Computed values

According to G0W0@ωB97X-D3(BJ)//ωB97X-D3(BJ), gaseous Pt(OAc) (name: (acetato)platinum) (remark: not checked against measurements) has an EB of occupied level 19 (numbered from the HOMO, degenerate levels grouped) of 24.2 eV, an EB of occupied level 20 (numbered from the HOMO, degenerate levels grouped) of 30.1 eV and an EB of occupied level 21 (numbered from the HOMO, degenerate levels grouped) of 33.2 eV. At the PBEsol level, an individual Ta atom on an uncovered GaN(10-10) substrate (remark: the same calculation in r2SCAN+rVV10 missed its lab check on metal adatoms; the adatom is metastable, as it's lower once it enters or rearranges the surface) shows an atomic adsorption energy with respect to the isolated atom (negative means binding) of -6.537 eV. According to r2SCAN+rVV10 on r2SCAN geometries, zinc interstitial in amorphous Si2N2O (q = 0, average of the lowest-energy sites of the cells) (remark: not checked against measurements; a learned potential made the glass; the guest binds to a flaw of the glass in some cells; the glass settled further in some cells) has a formation energy in the Zn-rich limit (bulk Zn reference) of 0.68 eV and a dissolution energy with respect to a free Zn atom of -1.01 eV. At the DD-RSH-CAM level, Fe on Li's site in ferroelectric LiTaO3 [R3c] (remark: less sure for a partly filled d or f shell; this method missed its lab check) shows a (+2/+1) CTL above the VBM of 4.25 eV and a (+2/+1) CTL below the CBM of 2.29 eV.